Computed values

Task: estimate the r2SCAN molecular dynamics result for a primary C recoil in SiC in P6₃mc (polytype 4H, PKA site: one of the inequivalent sites, coordination: 4 Si, cell: 192 atoms, 0 K, recoil angle: ~3° to [0001̄] and 3° to a bonded neighbor's direction, impact parameter: 0.1 Å to Si at 1.9 Å along the recoil axis, recoil energy: 97.2 eV, one trajectory).
Answer: PE at 23.81 fs, referenced to the perfect lattice 32.05 eV, PE at 36.34 fs, referenced to the perfect lattice 58.17 eV, PE at 54.68 fs, referenced to the perfect lattice 64.94 eV, PE at 80.24 fs, referenced to the perfect lattice 58.95 eV, PE at 121.09 fs, referenced to the perfect lattice 51.57 eV and PE at 181.48 fs, referenced to the perfect lattice 50.52 eV

Q: What does rev-vdW-DF2 on r2SCAN+rVV10 geometries give for one Hf atom on free-standing monolayer 1T-TiS2 with two S vacancies, one in each face and as close as they can be (remark: not checked against measurements; the empty opening is metastable; a trap on the path costs more to leave)?
A: The through-sheet diffusion barrier from where the atom lands is 0.51 eV.

Task: estimate the optB86b-vdW on r2SCAN geometries result for tin diffusing by the vacancy mechanism in WC in P6̄m2 (replacing tungsten, with a tungsten-site vacancy as its partner) (remark: the same calculation in r2SCAN missed its lab check).
Answer: activation energy of diffusion at a fixed vacancy concentration 3.25 eV

Task: estimate the PBEsol on r2SCAN geometries result for Ga migration by the vacancy mechanism in TiN in Fm-3m (on N's site, paired with a vacancy of N) (remark: the same calculation in r2SCAN missed its lab check).
Answer: activation energy of diffusion at a fixed vacancy concentration 2.77 eV

Q: What does DD-RSH-CAM give for Sr on Zn's site in MgZn7Se8 in F-43m (an ordered alloy, on the 4b site with 4 Se neighbours at a mean 2.47 Å) (remark: a charge may not be stable; a further charge may be stable)?
A: The most positive stable charge state is 2 e and the lowest stable charge state is 0.00 e.

Q: What does rev-vdW-DF2//r2SCAN+rVV10 give for the reaction SiH(NMe2)3 → SiH(NMe2)2* + NMe2* (dissociative adsorption) on bare anatase TiO₂(101) (computational cell spanning 1.16 nm^2) (remark: not checked against measurements)?
A: The adsorption energy E_ads of the reactant (negative = exothermic) is -1.25 eV, the ΔE_rxn (separated reactants → product) is -1.24 eV and the energy of reaction from the separated reactants to the product, minimized over the sites tried is -1.68 eV.

Q: What does r2SCAN on HSE06 geometries give for hafnium-site iron in HfSiO₄ in I4₁/amd (charge 0, spin 3, about C1 symmetry, nucleus: Si with 4 O at 1.59 to 1.67 Å, 3.28 Å from the atom with the most spin) (remark: the ground state is unsure)?
A: The spin density integrated over the atom's Voronoi cell is -0.011 electrons.

Q: What does G0W0@ωB97X-D3(BJ)//ωB97X-D3(BJ) give for gaseous MoCl5(NCO) (name: pentachloro(isocyanato)molybdenum) (remark: not checked against measurements)?
A: The binding energy of occupied level 19, counted from the highest, with levels of like energy grouped is 29.4 eV and the binding energy of occupied level 20, counted from the highest, with levels of like energy grouped is 35.2 eV.

Q: What does rev-vdW-DF2 give for (CH₃)₃CNH₂* → CH₃C(CH₂)(CH₃)NH₂* + H* on Ru(0001) precovered with 5.9 Cl/nm² (periodic surface cell of 1.02 square nanometres) (remark: this method missed its lab check on clean surfaces' barriers)?
A: The forward barrier Ea,fwd, referenced to the adsorbed reactant is 0.90 eV and the change in apparent activation energy relative to the clean surface, both measured from the gas phase is 0.47 eV.

Task: estimate the r2SCAN on HSE06 geometries result for B on C's site next to O on C's site in C in Fd-3m (charge -2, spin 1/2, about C1 symmetry, nucleus: C with 4 C at 1.53 to 1.55 Å, 2.33 Å from the atom with the most spin, the higher in isotropic coupling's size of 2 such).
Answer: spin density integrated over the atom's Voronoi cell 0.036 electrons

Q: What does DD-RSH-CAM give for aluminum-site beryllium in Al₄Sb₃As in P4̄3m (ordered phase of the alloy) (remark: this method missed its lab check)?
A: The most positive stable charge state is 0.00 e and the lowest stable charge state is -1 e.

Task: estimate the r2SCAN with a full core hole result for an O atom (neighbours Zn at 1.97 Å (which has 4 O), Zn at 2.03 Å (4 O), In at 2.11 Å (5 O), In at 2.31 Å (6 O); 2.23 Å from the defect) at an O vacancy (charge +2; the missing O was bonded to 2 In and 2 Zn; nearest metals Zn at 1.7 Å, In at 2.2 Å, In at 2.3 Å, Zn at 2.9 Å and Zn at 3.2 Å) in a-In-Zn-O (cation ratio In:Zn = 1:2) (remark: such values missed their lab check; a learned potential made the glass).
Answer: chemical shift of the O K absorption edge onset vs. the same atom with the defect absent -0.09 eV and O K-edge XAS centroid shift vs. the same atom in the defect-free structure -0.16 eV